Calculated properties

1. In2AlN3 (P3m1): PBEsol elastic Debye temperature 454.4 K
2. Fe2 Ni2 Pd3 Rh1 (Pmmm): optB88-vdW calculated band gap 0.00 eV
3. Hf1 S4 Zr1 (C2/m), +1% (100) biaxial strain: PBE (remark: doubtful) mean electron mass 0.62 m_e
4. Mo3 Te8 Zr1 (Pm): rVV10 density of states within about 0.4 eV of the Fermi level 0.531 states/eV per atom
5. cubic SrSnO$_3$: LDA bulk modulus 166 GPa
6. Co3 F8 Li2 (R$\bar{3}$m), at p = 2 GPa: LDA+U net moment 0.69 μB/atom
7. Si2C3 (I-4m2), -1.2% uniaxial strain along [001]: r2SCAN lattice constant a 2.981 Å, lattice constant c 21.06 Å, density 3.273 g/cm³, mean distance to the nearest neighbour 1.813 Å, shortest distance from Si to its first shell of neighbours 1.848 Å, longest distance from Si to its first shell of neighbours 1.853 Å
8. cuprite-type Ag$_2$O: PBE lattice constant a 4.817 Å, density 6.888 g/cm³, mean distance to the nearest neighbour 2.086 Å, shortest distance from Ag to its first shell of neighbours 2.086 Å, longest distance from Ag to its first shell of neighbours 2.086 Å; vs measured: a = 4.74 Å (C3 (cuprite type), diffraction), density 7.143 g/cm³ (cubic, 289.8 K)
9. zinc-blende ZnS (F-43m), +4.5% shear strain between [110] and [001]: GW (G₀W₀@LDA) calculated band gap 3.24 eV; vs measured: unstrained ZnS (sphalerite, F-43m): band gap 3.6 eV
10. S4 Se1 Te1 Zn6 (P3m1): r2SCAN volume 21.5 Å³/atom
11. Ge1 O4 Si1 (Cmmm), uniaxial [100] strain of -2%: GW (G₀W₀@PBE) calculated smallest direct gap 5.187 eV
12. β-SbO$_2$, uniaxial [100] strain of -1.5%: PBEsol lowest optical phonon at the zone centre (negative if imaginary) 84.66 cm⁻¹